DFT (PBEsol) predicts that the (100) surface plane of CaCu2Al2 [I4/mmm] (4.1 Å thick film) (remark: doubtful) has an electronic density of states near the Fermi level (within about 0.2 eV) of 0.616 states/eV per atom. HSE03 predicts that a (101) film of NiAu2Zn3 (about 9 Å thick (on the ordered crystal's own axes), with Pt for the outermost Au) (remark: doubtful) has an electronic density of states near the Fermi level (within about 0.2 eV) of 0.290 states/eV per atom. DFT-LDA gives BaMgAuAg [R3m] an electronic density of states near the Fermi level (within about 0.2 eV) of 0.497 states/eV per atom and an average electron speed at the Fermi level of 6.197 10⁵ m/s. r2SCAN meta-GGA gives the (001) surface plane of NbPtGe [Pnma] (7.5 Å thick film) an electronic density of states near the Fermi level (within about 0.2 eV) of 0.642 states/eV per atom. r2SCAN meta-GGA gives the (101) surface plane of Ti3Pd2 [P4/mmm] (11.2 Å thick film) (remark: doubtful) an electronic density of states near the Fermi level (within about 0.2 eV) of 0.909 states/eV per atom, a degree of spin polarisation around EF of 18.50 % and a largest local magnetic moment (spin contribution) of 1.329 μ_B. DFT-LDA predicts that Heusler YCu2In [Fm-3m] has an electronic density of states near the Fermi level (within about 0.2 eV) of 0.357 states/eV per atom and an average electron speed at the Fermi level of 6.851 10⁵ m/s. HSE06 hybrid DFT predicts that the (001) surface plane of V2Ni13 [P-1] (12.3 Å thick film) has an electronic density of states near the Fermi level (within about 0.2 eV) of 0.582 states/eV per atom. DFT (PBEsol) gives the (10-10) surface plane of IrCo2NiGa4 [R-3m] (5.9 Å thick film) an electronic density of states near the Fermi level (within about 0.2 eV) of 0.525 states/eV per atom, a degree of spin polarisation around EF of -1.84 % and a largest local magnetic moment (spin contribution) of 0.658 μ_B.